DFT results

[r²SCAN] Ag1 Co2 Si4 in R3̄m, rhombohedral: incompressibility = 129 GPa
[DFT-LDA] VMnAl2 in P4/mmm: incompressibility = 160 GPa
[PET-OMat-S (machine-learned potential)] Co7 Cu1 Nb1 Ta3 in P3m1, trigonal: incompressibility = 205 GPa
[PET-OMat-S (machine-learned potential)] B1 Nb1 in Pnma, orthorhombic: incompressibility = 262 GPa